1. MnFe7 [Cmmm]: PBEsol bulk modulus 227 GPa
2. MgTi2FeIr2Ga2 [P-4m2], neutral Fe-on-Mg antisite, 32-atom cell, from the pure elements: MACE-MPA-0 (machine-learned potential) formation energy -0.24 eV
3. MnCo5Ga2 [I4/mmm], (100) surface, 4.0 Å film: r2SCAN theoretical band gap 0.00 eV
4. tetragonal GdRbTe$_4$ [P4/nbm, no. 125], Sr$_{\mathrm{Gd}}$ defect, 1 in 4: PBEsol lattice constant a 6.747 Å, lattice constant c 9.266 Å, mean distance from the doped site to its 8 nearest neighbours 3.337 Å, change in volume per atom 1.680 %
5. In3Al5P8 [R3m]: HSE06 theoretical widest gap near the Fermi level 1.905 eV, theoretical gap between filled and empty levels 1.905 eV
6. In2MnHfTiS6 [C2]: LAK (remark: doubtful: it includes the strain energy of another functional's geometry) energy of mixing from In2MnHf2S6 and In2MnTi2S6 in the C2/m structure 3.500 meV/atom
7. ilmenite-type ZnTiO3 [R-3], Ge substituting for Zn, 1 in 8: HSE12s theoretical gap between filled and empty levels 2.760 eV
8. tetragonal ZnLaCa [I4mm, no. 107]: WC (remark: doubtful: it includes the strain energy of another functional's geometry) formation energy -0.10 eV/atom